Simulation summary

Crystal; Space group; Method; Density [g/cm³]; Energy above competing phases [meV/atom]; Cohesive energy [eV/atom]
tetragonal Zr12Sn3VO32; I-42m; r²SCAN; 6.24; 47; 6.89